First-principles data

Formula & Symmetry & System & Theory & Remark & Result \\
\hline
Bi2InSe4I & C2/m & neutral Kr interstitial, 24-atom cell, from the pure elements & DFT-HSE06 & doubtful: it includes the strain energy of another functional's geometry & formation energy 2.0 eV \\
Ni$_{3}$Co$_{3}$Fe & #176 & (10-10) slab, 11.3 Å thick & DFT-HSE06 & - & computed bandgap 0.0 eV \\
Ir4CuAuZn6 & C2/m & - & r²SCAN+D3(BJ) & - & density of states N(E) averaged over approximately E$_{F}$ ± 0.4 eV 0.216 states/eV per atom; mixing energy relative to Ir$_{2}$AuZn$_{3}$ and Ir$_{2}$CuZn$_{3}$ in the Cmmm structure 4.339 meV/atom \\
Nb$_{4}$Ba$_{3}$O$_{12}$ & #229 & Ca substitutional on Ba, 1 out of 6 & HISS & doubtful & density of states N(E) averaged over approximately E$_{F}$ ± 0.4 eV 0.147 states/eV per atom \\
FeZr$_{3}$ & #63 & (100) slab, 6.5 Å thick & DFT-HSE06 & - & computed bandgap 0.0 eV \\
AlAg$_{6}$ & #139 & - & PET-MAD-S 1.6 (machine-learned potential) & - & lowest optical phonon frequency at Γ (imaginary shown as negative) 50.87 cm⁻¹ \\
AlZn$_{3}$Sr$_{3}$ & #2 & neutral Sr vacancy (15-fold site), supercell size: 28 atoms, reference: pure elements & DFT-HSE06 & doubtful: it includes the strain energy of another functional's geometry & formation energy 2.0 eV \\
Mn$_{2}$CrSrF$_{8}$ & #65 & (100) slab, 7.0 Å thick & r²SCAN+rVV10 & not the ground state & magnetic moment per atom 1.2 μB/atom \\
Nb$_{2}$HfGe & - & thin film exposing the (001) face, roughly 8 angstroms thick, using the ordered phase's crystallographic axes, outermost niobium atoms replaced by tantalum & DFT-PBEsol & - & average distance from each atom to its closest neighbor 2.700 angstrom; height difference Δz between the highest and lowest atoms 6.253 angstrom; shortest interatomic distance between a substituted site and the remainder of the film 2.683 angstrom \\
Cu$_{7}$Ag$_{2}$ & #71 & (110) slab, 8.4 Å thick & DFT-r2SCAN & - & surface energy 1.3 J/m^2 \\
AgNCO & #63 & Sc substitutional on Ag, 12.5% Sc doping & r²SCAN+rVV10 & doubtful & relative variation of the volume per atom -1.127 % \\
MgCd3S3Se & Cm & (010) surface, 10.3 Å film & DFT-HSE06 & - & computed min. direct gap 2.785 eV \\
V2RhGa & I4/mmm & (100) surface, 8.2 Å film & DFT-PBEsol & - & surface energy 2.4 J/m^2 \\
V3Ag2 & I4/mmm & - & DFT-PBEsol & - & c$_{33}$ 162.7 GPa; c$_{44}$ 62.98 GPa; Poisson's ratio (Voigt–Reuss–Hill average) 0.352; isotropic aggregate V$_{P}$ 5.104 km/s; transverse acoustic velocity v$_{T}$ in polycrystalline form 2.439 km/s; elastic Debye temperature θ$_{D}$ 334.9 K \\
wurtzite MgS & P63mc & (11-20) surface, 10.1 Å film & r²SCAN+D4 & - & CBM depth below vacuum 2.6 eV \\
Ag2GeSSe2 & Cmc21 & (100) surface, 12.1 Å film & DFT-HSE06 & - & average distance from each atom to its closest neighbor 2.400 angstrom; slab thickness between the outermost nuclei 10.29 angstrom; shortest interatomic distance d$_{min}$ 2.293 angstrom \\
ScCaB$_{4}$ & #191 & (11-20) slab, 7.9 Å thick & DFT-r2SCAN & - & density of states N(E) averaged over approximately E$_{F}$ ± 0.2 eV 0.296 states/eV per atom \\
NiPt$_{3}$Ta & #15 & (001) slab, 4.4 Å thick & DFT-HSE06 & - & density of states N(E) averaged over approximately E$_{F}$ ± 0.2 eV 0.541 states/eV per atom \\
SnZrSe$_{4}$ & - & neutral Se vacancy (site 1 of 3) in a sheet, 36-site supercell & DFT-HSE06 & doubtful: the run may have ended in a false, metastable or unconverged electronic or spin state & computed widest gap in the density of states around E$_{F}$ 0.912 eV; computed gap between the highest occupied and lowest unoccupied levels 0.000 eV \\
AlCu$_{2}$Ag & #99 & neutral Cu vacancy (9-fold site), 32-site supercell & HISS & - & density of states N(E) averaged over approximately E$_{F}$ ± 0.4 eV 0.211 states/eV per atom \\
AgAu$_{4}$Pd$_{4}$ & - & thin film exposing the (100) face, roughly 8 angstroms thick, using the ordered phase's crystallographic axes, outermost gold atoms replaced by lithium & DFT-HSE06 & - & vacuum work function 3.6 eV \\
Al$_{2}$Au$_{3}$ & #62 & - & DFT-PBEsol & - & formation energy from the elements -0.4 eV/atom \\
Ti$_{5}$CN$_{4}$ & #139 & - & rMS-RPBEl & - & computed bandgap 0.0 eV \\
MnScGe & #139 & - & mBEEF & - & density of states N(E) averaged over approximately E$_{F}$ ± 0.2 eV 0.977 states/eV per atom; spin polarization near the Fermi level -28.47 %; maximum local spin moment 2.546 μ_B \\
SrSO$_{2}$ & #41 & - & DFT-PBEsol & - & formation energy from the elements -2.0 eV/atom \\
Mo$_{2}$CSi & #187 & (11-20) slab, 4.4 Å thick & HISS & - & vacuum work function 4.3 eV \\
Ni$_{2}$Y$_{2}$Te & #187 & - & DFT-HSE06 & - & density of states N(E) averaged over approximately E$_{F}$ ± 0.2 eV 0.715 states/eV per atom \\
CrAgO$_{3}$F & #12 & - & rVV10 & - & compression modulus 23 GPa \\
anti-CdI2-type Ti$_{2}$O & - & N substitutional on O, 11.1% N doping & PBEsol+DMFT & - & largest long-lived d-shell local moment in the paramagnetic state 0.072 μ_B; maximum short-time (τ = 0) d-shell moment 1.577 μ_B \\
Ni$_{4}$Pt$_{4}$Co & #139 & - & DFT-r2SCAN & - & a 7.961 angstrom; c 3.696 angstrom; crystal density 15.23 g/cm^3; average distance from each atom to its closest neighbor 2.583 angstrom; shortest interatomic distance d$_{min}$ 2.529 angstrom \\
1T-TiSe2 & P-3m1 & V substituting for Ti, 1 in 9 & r²SCAN+D3(BJ) & - & a 3.521 angstrom; c 6.030 angstrom; average distance from the impurity site to the 6 nearest atoms 2.528 angstrom; relative variation of the volume per atom -1.000 % \\
MoZrGe & #62 & (010) slab, 5.3 Å thick & DFT-HSE06 & doubtful: it includes the strain energy of another functional's geometry & surface energy 2.6 J/m^2 \\